* Si/Ce co-substituted ZrO2 (monoclinic, P21/c) with cation fractions of 6.25% and 6.25%, respectively, stress-free, one quasi-random Zr28Si2Ce2O64 cell: r2SCAN+rVV10 (remark: the monoclinic phase is strongly distorted) ⟨ε^S⟩, static relative permittivity 20.1, smallest principal static relative permittivity, strain-clamped 17.3, intermediate principal value of the clamped static dielectric tensor 20.0, maximum principal value of the clamped static dielectric tensor (constant strain) 22.9
* bare W(110), dimethylbis(methylcyclopentadienyl)hafnium adsorbed on a full inhibitor layer of aniline (bound by aniline → C6H6N* + ½ H2; 2.0 per nm²), 1.48 nm² cell: rev-vdW-DF2//r2SCAN+rVV10 (remark: not checked against measurements) E_ads of the molecule (negative = bound) -0.93 eV
* wurtzite GaN (P63mc), O on N's site next to a vacancy of N, in its lowest form at each charge: hybrid DFT (HSE06) (remark: the pair may not be bound; not checked against measurements) E_f(strained) − E_f(unstrained) for q = +2 at EF = E_VBM, hydrostatic ΔV/V0 = -1.5% 4 meV, E_f(strained) − E_f(unstrained) for q = +2 at EF = E_VBM, hydrostatic ΔV/V0 = +1.5% -17 meV, ΔE_form (-2% biaxial strain, (001) plane, q = +2, EF at VBM) 95 meV, ΔE_form (+2% biaxial strain, (001) plane, q = +2, EF at VBM) 74 meV, strain-induced shift in formation energy for the lowest-energy defect orientation, uniaxial stress along [100], -1% strain, q = +2, EF = E_VBM 79 meV, strain-induced shift in formation energy for the lowest-energy defect orientation, uniaxial stress along [100], +1% strain, q = +2, EF = E_VBM 34 meV
* N(CH3)2 loss from surface-bound Al(N(CH3)2), with both fragments remaining adsorbed, on Al/Sc-terminated Al3Sc(111): harmonic transition-state theory on optB88-vdW//rev-vdW-DF2 (remark: the same calculation in rev-vdW-DF2 missed its lab check on barriers) log10 of the forward rate coefficient in s⁻¹ at 200 °C 7.7, log10 of the forward rate coefficient in s⁻¹ at 300 °C 8.5, log10 of the forward rate coefficient in s⁻¹ at 400 °C 9.1, log10 of the reverse reaction rate per site in s⁻¹ at unit coverages and 300 °C 9.5